We ran revPBE+D3(BJ) on a neutral O vacancy defect (site 3 of 3) in Li3AsO4 (lithium orthoarsenate) (Pmn21) (32-atom cell) and found that its calculated widest gap in the density of states around E_F is 3.734 eV and its calculated occupied-unoccupied gap is 3.734 eV.
We ran revPBE on a CoPtGeSi(001) slab (P21) (16.5 Å film) (remark: doubtful: it includes the strain energy of another functional's geometry) and found that its surface formation energy is 0.77 J m⁻².
When Bi substituting for Sn in SnSi4C5 (P3m1) (1 in 4) is calculated with r2SCAN+rVV10 (remark: doubtful: it includes the strain energy of another functional's geometry), the substitutional energy is 3.17 eV.
We ran PBE+D3 on neutral S on the Sn site (next to 6 S) in Sn4S7Se (R3m) (24-atom cell, from the pure elements) (remark: doubtful: it includes the strain energy of another functional's geometry) and found that its formation energy E_f is 3.02 eV.
We ran PBE on a two-dimensional (2D) nanosheet of SnSb2Te4 (R-3m) (2 layers) and found that its electron affinity (EA) is 4.29 eV.
When a (11-20)-cut slab of GaAlSbBi (about 9 Å thick (on the ordered crystal's own axes), with P for the outermost Bi) is calculated with PBE, the electron affinity (EA) is 4.15 eV.
When a neutral Ge vacancy defect (site 2 of 3) in Ge3Si (P-1) (32-atom cell) is calculated with PBEsol, the calculated occupied-unoccupied gap is 0.000 eV.
When Sb substituting for Ge in GeCS4 (I-4) (1 in 5) is calculated with PBEsol, the calculated widest gap in the density of states around E_F is 0.727 eV and the calculated occupied-unoccupied gap is 0.119 eV.
When InGaS2 (P-6m2) is calculated with r2SCAN+D3(BJ), the unit cell dimension a is 3.718 Å and the c is 15.96 Å.
We ran LDA on a two-dimensional (2D) nanosheet of Zn2NCl (R3m) (3 layers) (remark: doubtful: the k-mesh, or the interpolation on it, may be too coarse) and found that its electron work function is 4.10 eV.
When a RuRh(100) slab (C2) (5.7 Å film) is calculated with r2SCAN, the calculated energy gap is 0.00 eV.
We ran PBEsol on a neutral interstitial H atom in HfZr2TiO8 (Pm) (24-atom cell) and found that its calculated widest gap in the density of states around E_F is 3.293 eV and its calculated occupied-unoccupied gap is 0.000 eV.
We ran LDA on a CaBe2Ge2(100) slab (P4/nmm) (5.9 Å film) and found that its electron work function is 4.40 eV.
We ran PBEsol on Ge replacing Al (site 2 of 4) in InGaAl2N4 (Cm) (1 in 8) and found that its substitutional energy is 3.68 eV.
We ran PBEsol on a costibite cobalt sulfoantimonide(100) slab (Pmn21) (9.0 Å film) and found that its N(E) within ~0.2 eV of E_F is 0.690 states/eV per atom.
We ran r2SCAN on a bronze-phase titanium(IV) oxide(001) slab (6.3 Å film) and found that its calculated E_g (direct) is 3.240 eV. Measurements on bulk TiO2 (anatase, I41/amd) find a smallest direct gap of 3.5 eV.